Formula  Space group  System  Method  Electronic density of states near the Fermi level (within about 0.2 eV) [states/eV per atom]
BaIr2Cd  R-3m, rhombohedral  -  WC  0.722
SnGe3C2  P3m1, trigonal  at 5 GPa  DFT-LDA  0.181